{"compound": "Na2AgBiS4", "space_group": "I-4", "method": "DFT (r2SCAN)", "unit cell dimension a [Å]": 6.384, "lattice parameter c [Å]": 10.85, "ρ [g cm⁻³]": 3.688, "⟨dNN⟩ [Å]": 2.558}
{"compound": "cobaltic chloride", "space_group": "C2/m", "method": "r²SCAN+rVV10", "unit cell dimension a [Å]": 5.713, "unit-cell edge length b [Å]": 9.894, "lattice parameter c [Å]": 5.891, "ρ [g cm⁻³]": 3.463, "⟨dNN⟩ [Å]": 2.236, "∠(a, c) of the conventional cell [degrees]": 107.9}
{"compound": "C18H10Cl2N2O4", "space_group": "P2_1/c", "system": "at 3 GPa", "method": "r²SCAN+D3(BJ)", "unit cell dimension a [Å]": 11.97, "unit-cell edge length b [Å]": 3.407, "lattice parameter c [Å]": 17.27, "ρ [g cm⁻³]": 2.029, "⟨dNN⟩ [Å]": 1.199, "shortest C–neighbor distance in the first coordination shell [Å]": 1.076}
{"compound": "TiTaCo", "space_group": "Fmmm", "method": "DFT (r2SCAN)", "unit cell dimension a [Å]": 5.038, "unit-cell edge length b [Å]": 8.413, "lattice parameter c [Å]": 8.471, "ρ [g cm⁻³]": 10.65, "⟨dNN⟩ [Å]": 2.547, "shortest Co–neighbor distance in the first coordination shell [Å]": 2.519}
{"compound": "Fr4K2ICl5", "space_group": "P-3m1", "system": "at 4 GPa", "method": "hybrid DFT (HSE06)", "unit cell dimension a [Å]": 4.580, "lattice parameter c [Å]": 23.68, "ρ [g cm⁻³]": 4.919, "⟨dNN⟩ [Å]": 3.255, "shortest Fr–neighbor distance in the first coordination shell [Å]": 3.362, "longest Fr bond length in the first coordination shell [Å]": 3.366}
{"compound": "MoWN4", "space_group": "P-6m2", "system": "+1% biaxial strain in the (11-20) plane", "method": "hybrid DFT (HSE06)", "unit cell dimension a [Å]": 2.911, "lattice parameter c [Å]": 15.61, "ρ [g cm⁻³]": 9.822, "⟨dNN⟩ [Å]": 1.632, "shortest W–neighbor distance in the first coordination shell [Å]": 2.084, "longest W bond length in the first coordination shell [Å]": 2.100}
{"compound": "Hf2PdN", "space_group": "Cmcm", "method": "DFT (r2SCAN)", "unit cell dimension a [Å]": 3.177, "unit-cell edge length b [Å]": 16.70, "lattice parameter c [Å]": 4.503, "ρ [g cm⁻³]": 13.27, "⟨dNN⟩ [Å]": 2.356}
{"compound": "Rh3IrAl4", "space_group": "P4/mmm", "system": "+1% biaxial strain in the (110) plane", "method": "DFT (r2SCAN)", "unit cell dimension a [Å]": 2.984, "lattice parameter c [Å]": 12.06, "ρ [g cm⁻³]": 9.418, "⟨dNN⟩ [Å]": 2.575, "shortest Al–neighbor distance in the first coordination shell [Å]": 2.571, "longest Al bond length in the first coordination shell [Å]": 2.620}